compound, symmetry, functional, calculated band gap [eV]
CuUP2, P4/nmm, HSE06 hybrid DFT, 0.00
In2CuAgS4, C2, DFT-LDA, 0.00